formula	space group	system	theory	remark	result
orthorhombic ScNiAl2(041) surface	Cmcm, No. 63	no spin	DFT-r2SCAN	-	work function 3.9 eV
monoclinic Mg3FeGeO6(131) surface	C2, No. 5	-	DFT-r2SCAN	-	γ_surf 0.8 J/m²
triclinic Cu5CdSi8O20(OH)4	P-1, No. 2	scheme: MBD-FI, parts: layers	HSE06+MBD-FI (on r2SCAN+U+rVV10's structures)	-	exfoliation energy E_exf from HSE06 with the MBD-FI dispersion correction 9.9 meV Å⁻²
cubic Nd4Si4O5N6	P213, No. 198	-	DFT-r2SCAN	-	E_form -2.3 eV per atom
monoclinic Al3NbO4(PO4)2	C2, No. 5	-	DD-r2SCANH with spin-orbit coupling	-	calculated energy band gap 9.5 eV
La2NiGeO6	P21/c	-	r2SCAN+U	-	V/N 12 A^3/atom
CeTbSe3	Pnma	-	DFT-HSE06	4f levels left out	calculated minimum direct energy gap 1.06 eV
triclinic K4Bi3SbO12	P-1, No. 2	-	DFT-r2SCAN	-	net magnetization 0.0 μB/atom
hexagonal CuBe4AlO6	P63/mmc, No. 194	-	r2SCAN+U	-	net magnetization 0.0 μB/atom
tetragonal CdZnSi2As4	I-4, No. 82	-	DFT-r2SCAN	-	net magnetization 0.0 μB/atom
monazite-type lanthanum arsenate	P21/c, No. 14	-	HSE06, of the electrons alone, at long wavelengths	-	Δn 0.056; refractive index (RI) 1.839
PtTi16V7O40	P-1	-	r2SCAN+U	-	density 4.70 g/cm3; decomposition energy (negative if stable) 79 meV atom⁻¹
monoclinic SmTiO2N(010) surface	Pc, No. 7	-	the study of adsorption in HSE06 (starting from r2SCAN's structures)	-	ΔE_ads(CO) at the HSE06 level -0.32 eV
Mg3ZnTe4	P-43m	-	DFT-HSE06	-	calculated minimum direct energy gap 2.82 eV
orthorhombic Ta3Ru8Al7(010) surface	Cmmm, No. 65	-	the study of adsorption in HSE06+D4 (starting from r2SCAN's structures)	-	H adsorption energy (HSE06+D4) -0.22 eV; E_ads of CO (HSE06+D4) -0.76 eV; hydrogen adsorption energy minus CO adsorption energy from HSE06 with the D4 dispersion correction 0.54 eV
cubic Fe3Pt(110) surface	Pm-3n, No. 223	-	r2SCAN+rVV10	-	γ_surf 2.6 J/m²